Calculated properties

ωB97M-V//ωB97X-D3(BJ) run on gaseous Ti(iPr)Cl2, name: dichloro(isopropyl)titanium (remark: not checked against measurements) finished: adiabatic electron affinity (the anion is rearranged) = 1.51 eV
PBE0-D3(BJ)//ωB97X-D3(BJ) run on gaseous Re(NH2), name: amidorhenium (remark: not checked against measurements; a structure keeps a stray imaginary mode) finished: adiabatic electron affinity = 0.68 eV
PBE0-D3(BJ)//ωB97X-D3(BJ) run on gaseous ZrF4(NHMe2), name: (dimethylamine)tetrafluorozirconium (remark: not checked against measurements; the ion is at best metastable; a dipole-bound anion wouldn't show in this basis) finished: adiabatic electron affinity = -0.10 eV
ωB97M-V//ωB97X-D3(BJ) run on gaseous WO(NMe2), name: (dimethylamido)oxotungsten (remark: not checked against measurements; a ground state's spin is unsure) finished: adiabatic electron affinity = 1.25 eV, anion vertical detachment energy = 1.33 eV
B2GP-PLYP-D3(BJ)//ωB97X-D3(BJ) run on gaseous SiEtF, name: ethylfluorosilicon finished: adiabatic electron affinity = 0.42 eV
CCSD(T)//ωB97X-D3(BJ) run on gaseous CHCl2Br, name: bromodichloromethane (remark: not checked against measurements) finished: adiabatic electron affinity (the anion is in loosely held pieces) = 1.28 eV, anion vertical detachment energy (the anion is in loosely held pieces) = 3.82 eV
ωB97M-V//ωB97X-D3(BJ) run on gaseous Mo(NH3), name: amminemolybdenum (remark: not checked against measurements; a ground state's spin is unsure; the ion is at best metastable) finished: adiabatic electron affinity = 0.32 eV
ωB97M-V//ωB97X-D3(BJ) run on gaseous GaMe2(vinyl), name: dimethyl(vinyl)gallium (remark: not checked against measurements; the ion is at best metastable) finished: adiabatic electron affinity = -0.07 eV, anion vertical detachment energy = 0.65 eV
ωB97M-V//ωB97X-D3(BJ) run on gaseous ZrFCl, name: chlorofluorozirconium (remark: not checked against measurements; a ground state's spin is unsure) finished: adiabatic electron affinity = 1.35 eV, anion vertical detachment energy = 1.45 eV
PBE0-D3(BJ)//ωB97X-D3(BJ) run on gaseous TeH(vinyl), name: hydrido(vinyl)tellurium (remark: not checked against measurements; the ion is at best metastable) finished: adiabatic electron affinity = -0.19 eV, anion vertical detachment energy = 1.24 eV
ωB97M-V//ωB97X-D3(BJ) run on gaseous NiCl(PH3), name: chloro(phosphine)nickel (remark: not checked against measurements) finished: adiabatic electron affinity = 0.90 eV
ωB97M-V//ωB97X-D3(BJ) run on gaseous AlH2(NMe2), name: (dimethylamido)dihydridoaluminium (remark: not checked against measurements; the ion is at best metastable) finished: adiabatic electron affinity = -0.14 eV, anion vertical detachment energy = 0.50 eV
PBE0-D3(BJ)//ωB97X-D3(BJ) run on gaseous AlMe2(vinyl), name: dimethyl(vinyl)aluminium (remark: not checked against measurements; the ion is at best metastable) finished: adiabatic electron affinity = 0.12 eV, anion vertical detachment energy = 0.80 eV
CCSD(T)//ωB97X-D3(BJ) run on gaseous Ni(CO), name: carbonylnickel (remark: not checked against measurements) finished: adiabatic electron affinity = 0.70 eV, anion vertical detachment energy = 0.67 eV
CCSD(T)//ωB97X-D3(BJ) run on gaseous MoMe(CO), name: carbonyl(methyl)molybdenum (remark: not checked against measurements; a ground state's spin is unsure) finished: adiabatic electron affinity = 0.99 eV, anion vertical detachment energy = 1.27 eV
r2SCAN-D4//ωB97X-D3(BJ) run on gaseous C2HF, name: fluoroacetylene (remark: this method's mean absolute error is over its lab check's limit; the ion is at best metastable) finished: adiabatic electron affinity = 0.00 eV
r2SCAN-D4//ωB97X-D3(BJ) run on gaseous SiH2(tBu), name: (tert-butyl)dihydridosilicon (remark: this method's mean absolute error is over its lab check's limit) finished: adiabatic electron affinity = 1.20 eV
PBE0-D3(BJ)//ωB97X-D3(BJ) run on gaseous ZnEt2(SMe2), name: (dimethyl sulfide)diethylzinc (remark: not checked against measurements; more diffuse functions might bind the anion more; the ion is at best metastable; a dipole-bound anion wouldn't show in this basis) finished: adiabatic electron affinity (the anion is in loosely held pieces) = -0.44 eV
ωB97M-V//ωB97X-D3(BJ) run on gaseous Se(OtBu), name: (tert-butoxo)selenium (remark: not checked against measurements) finished: adiabatic electron affinity = 1.77 eV
ωB97M-V//ωB97X-D3(BJ) run on gaseous CH3C(O)CHC(CH3)N (remark: not checked against measurements) finished: adiabatic electron affinity = 2.22 eV
B2GP-PLYP-D3(BJ)//ωB97X-D3(BJ) run on gaseous BMe2(O2CH), name: (formato)dimethylborane (remark: not checked against measurements; the ion is at best metastable) finished: adiabatic electron affinity = -0.23 eV, anion vertical detachment energy = 1.08 eV
PBE0-D3(BJ)//ωB97X-D3(BJ) run on gaseous Ni(CO)2(PH3), name: dicarbonyl(phosphine)nickel (remark: not checked against measurements) finished: adiabatic electron affinity = 0.67 eV, anion vertical detachment energy = 0.75 eV
ωB97M-V//ωB97X-D3(BJ) run on gaseous Ir(C5Me5)(C2H4)2, name: bis(ethylene)(pentamethylcyclopentadienyl)iridium (remark: not checked against measurements; more diffuse functions might bind the anion more; the ion is at best metastable; a dipole-bound anion wouldn't show in this basis) finished: adiabatic electron affinity = -0.80 eV
ωB97M-V//ωB97X-D3(BJ) run on gaseous Co(NO)(SMe2), name: (dimethyl sulfide)(nitrosyl)cobalt (remark: not checked against measurements; spin-contaminated) finished: adiabatic electron affinity = 0.05 eV
ωB97M-V//ωB97X-D3(BJ) run on gaseous CH3CHC(O)OH (remark: not checked against measurements) finished: adiabatic electron affinity = 1.48 eV
B2GP-PLYP-D3(BJ)//ωB97X-D3(BJ) run on gaseous Ru(iPrCp), name: (isopropylcyclopentadienyl)ruthenium (remark: not checked against measurements; a ground state's spin is unsure) finished: adiabatic electron affinity = 0.53 eV, anion vertical detachment energy = 0.51 eV
ωB97M-V//ωB97X-D3(BJ) run on gaseous SiF4, name: silicon tetrafluoride (remark: the ion is at best metastable) finished: adiabatic electron affinity = -0.36 eV
B2GP-PLYP-D3(BJ)//ωB97X-D3(BJ) run on gaseous SiH3(OCH2CF3), name: (2,2,2-trifluoroethoxy)silane (remark: not checked against measurements; the ion is at best metastable) finished: adiabatic electron affinity = -0.77 eV, anion vertical detachment energy = 1.11 eV
ωB97M-V//ωB97X-D3(BJ) run on gaseous Si(CH2SiMe3)Cl3, name: trichloro(trimethylsilylmethyl)silane finished: adiabatic electron affinity = 0.29 eV
CCSD(T)//ωB97X-D3(BJ) run on gaseous ZnH(NMe2), name: (dimethylamido)hydridozinc (remark: not checked against measurements; the ion is at best metastable) finished: adiabatic electron affinity = -0.26 eV, anion vertical detachment energy = 0.66 eV
PBE0-D3(BJ)//ωB97X-D3(BJ) run on gaseous ZnMe(OMe), name: methoxo(methyl)zinc (remark: not checked against measurements; the ion is at best metastable) finished: adiabatic electron affinity = -0.08 eV, anion vertical detachment energy = 0.71 eV
PBE0-D3(BJ)//ωB97X-D3(BJ) run on gaseous MoO2Me, name: methyldioxomolybdenum (remark: not checked against measurements; a ground state's spin is unsure) finished: adiabatic electron affinity = 1.88 eV, anion vertical detachment energy = 2.52 eV